amorphous In-Ga oxide (In:Ga = 1:5), Ga atom (neighbours O at 1.83, 1.84 and 1.87 Å; H at 1.62 Å; nearest metal Ga at 3.08 Å; 1.62 Å from the defect) at interstitial H (charge -1; as H on metal; nearest metals Ga at 1.6 Å, In at 2.0 Å, In at 3.3 Å, Ga at 3.4 Å and Ga at 3.5 Å) by HSE06 on r2SCAN geometries (remark: such values missed their lab check; a learned potential made the glass; usually not the lowest form at this charge; the sign means little, as η is near 1) => ⁷¹Ga quadrupolar coupling constant C_Q 9.2 MHz, EFG asymmetry parameter η 0.95
amorphous Ga-Zn oxide (Ga:Zn = 5:1), Ga atom (bonded to 4 O; to 5 O without the defect; 3.24 Å from the defect) at an O vacancy (charge +2; the missing O was bonded to 3 Ga and 1 Zn; nearest metals Zn at 2.3 Å, Ga at 2.4 Å, Ga at 2.5 Å, Ga at 2.6 Å and Ga at 3.2 Å) by HSE06 on r2SCAN geometries (remark: such values missed their lab check; a learned potential made the glass; includes a lasting rearrangement of the glass; the sign means little, as η is near 1) => ⁷¹Ga quadrupolar coupling constant C_Q 20.4 MHz
amorphous Ga-Zn-O with Ga:Zn = 2:1, Ga atom (bonded to 5 O; 3.55 Å from the defect) at an O vacancy with one H 3.5 Å away (charge -1; as H on metal; the missing O was bonded to 2 Ga and 1 Zn; the metals nearest to the vacant site are Ga at 1.3 Å, Ga at 1.8 Å, Zn at 2.1 Å, Ga at 3.2 Å and Ga at 3.5 Å) by HSE06 on r2SCAN geometries (remark: such values missed their lab check; a learned potential made the glass; metals trap two of the electrons) => ⁷¹Ga quadrupolar coupling constant C_Q -24.7 MHz
amorphous In-Ga oxide (In:Ga = 1:2), Ga atom (bonded to 4 O at 1.84 to 1.87 Å), defect-free, quenched sample 7 by r2SCAN with semicore states (remark: such values missed their lab check; a learned potential made the glass) => ⁷¹Ga quadrupolar coupling constant C_Q 13.3 MHz
amorphous form of Ga2O3, Ga atom (bonded to 4 O at 1.79 to 1.87 Å), melt-quench model no. 5, without defects by r2SCAN with semicore states (remark: such values missed their lab check; a learned potential made the glass; the sign means little, as η is near 1) => ⁷¹Ga quadrupolar coupling constant C_Q -16.7 MHz